Calculated properties

Ti₂NbW₃O₇ in P4mm was studied in DFT-r2SCAN, where its current spin polarization (I_maj − I_min)/(I_maj + I_min) equals 12 %, its lowest plasma frequency ωp along any direction equals 1.62 eV, its ωp (maximum over directions) equals 4.28 eV, its ρλ product equals 14.1 10⁻¹⁶ Ω m², its best-axis ρλ product equals 10.3 10⁻¹⁶ Ω m² and its resistivity scaling figure of merit ρ0 × λ (worst axis) equals 54.6 10⁻¹⁶ Ω m².